First-principles data

formula, symmetry, case, theory, remark, result
ordered GaP0.875As0.125, P3m1, "Ga-site Al (Al_Ga) (site 6 of 8), 1 in 24", HSE06, doubtful: it includes the strain energy of another functional's geometry, substitution energy -0.42 eV
Al8P5Sb3, Amm2, "Si substituting for P (site 1 of 4), 1 in 20", r²SCAN, -, calculated maximum bandgap in the neighbourhood of the Fermi energy 0.959 eV; calculated energy separation between the highest filled and lowest empty states 0.000 eV
BaSbH, P1, "Sb-site Si (Si_Sb) (7-fold site), 1 in 12", PBEsol, -, unit-cell edge length a 5.351 Å; cell parameter along the b axis 5.419 Å; unit-cell parameter c 6.505 Å; mean nearest-neighbor distance d_NN of the dopant site 2.670 Å; change in average atomic volume -1.213 %
ordered W0.5Mo0.5S0.5Se1.5, P-6m2, "Mo-site Bi (Bi_Mo), 1 in 6", HSE06, -, calculated energy separation between the highest filled and lowest empty states 0.000 eV
NiRu2Sc3, P4/mmm, "Ni-site Mn (Mn_Ni), 1 in 4", PBEsol, -, substitution energy 1.47 eV
Nb3S4, P6_3/m, "Nb-site Zn (Zn_Nb), 1 in 12", SOGGA, -, N(E) within ~0.4 eV of E_F 0.381 states/eV per atom
YK2SbS4, P2/m, "neutral Y-on-K antisite defect (Y_K) (site 1 of 2), 32-atom cell, from the pure elements", WC, doubtful: it includes the strain energy of another functional's geometry, defect formation energy 0.32 eV
NbIr, P21/m, -, HSE06, doubtful: it includes the strain energy of another functional's geometry, ΔE_f -0.66 eV/atom
(001) Pt5Rh2 surface, C2/m, 12.2 Å film, r²SCAN, -, workfunction 5.31 eV
RuMg2H6, Fm-3m, "neutral Mg-on-Ru antisite defect (Mg_Ru), 72-atom cell", PBEsol, -, average outward displacement of the defect's nearest neighbors 0.096 Å; largest displacement of a host atom 0.435 Å
Y3Sc4N7, Imm2, "Si substituting for N (site 3 of 7), 1 in 14", PBEsol, doubtful, net spin magnetisation per cell 0.146 Bohr magnetons; maximum spin magnetic moment on a single atom 0.040 Bohr magnetons
Ga12FeMn, Amm2, "Ga-site Al (Al_Ga) (next to 1 Fe and 10 Ga), 1 in 24", r²SCAN, -, unit-cell edge length a 8.912 Å; cell parameter along the b axis 7.398 Å; unit-cell parameter c 6.508 Å; mean dopant-site bond length (CN = 11) 2.747 Å; change in average atomic volume 0.039 %
NbZr2, -, "(100)-cut slab, about 8 Å thick, with V for the outermost Nb", r²SCAN, -, workfunction 3.30 eV
(100) Ca2CdSbBi surface, Cmc2_1, 9.3 Å film, HISS, -, electron affinity 3.44 eV
InGa3P4, P-4m2, "neutral P-on-In antisite, 32-atom cell", HSE06, -, calculated maximum bandgap in the neighbourhood of the Fermi energy 0.672 eV; calculated energy separation between the highest filled and lowest empty states 0.633 eV
Ti2TaNb8, C2/m, "(100) surface, 11.6 Å film", PBEsol, -, workfunction 3.55 eV
SnGaCo, F-43m, "Ga-site Pb (Pb_Ga), 1 in 8", LDA, doubtful: it includes the strain energy of another functional's geometry, substitution energy 1.22 eV
GeAs5, C2/m, -, PBEsol+D3(BJ), doubtful: it includes the strain energy of another functional's geometry, ΔE_f 0.05 eV/atom
W2Si, I4/mcm, "neutral C interstitial defect (C_i), 24-atom cell, Si-rich", revTPSS, doubtful: it includes the strain energy of another functional's geometry, defect formation energy 2.54 eV
1T-niobium ditelluride, -, "Nb-site Zr (Zr_Nb), 1 in 9", HSE06+D3(BJ), doubtful: it includes the strain energy of another functional's geometry, substitution energy -1.59 eV
(100) platinum monoboride surface, I4/mmm, 7.6 Å film, LDA, -, N(E) within ~0.2 eV of E_F 0.462 states/eV per atom
Hf6C3O2, C2/m, -, r²SCAN, -, Debye temperature from elastic constants 435.6 K
Na6Np2O7N, Cmmm, close pair, HSE06, doubtful, calculated maximum bandgap in the neighbourhood of the Fermi energy 1.206 eV
YNbN2, Pnma, "(010) surface, 4.9 Å film", vdW-DF3-opt1, -, workfunction 3.50 eV